First-principles data

r2SCAN+rVV10 predicts that amorphous Al₀.₈B₀.₂O₁.₅ (remark: a learned potential made the glass) has a glass-limit thermal conductivity at 300 K from Cahill's formula of 1.5 W/mK, a glass-limit thermal conductivity from Cahill's formula for T ≫ Θ_D of 2.0 W/mK, a longitudinal sound velocity v_l of 8.02 km/s and a transverse elastic wave velocity of 4.43 km/s. r2SCAN+rVV10 predicts that amorphous Zr₀.₅Bi₀.₃Ti₀.₂O₁.₈₅ (remark: a learned potential made the glass) has a glass-limit thermal conductivity at 300 K from Cahill's formula of 0.82 W/mK, a glass-limit thermal conductivity from Cahill's formula for T ≫ Θ_D of 0.89 W/mK, a longitudinal sound velocity v_l of 4.55 km/s and a transverse elastic wave velocity of 2.39 km/s.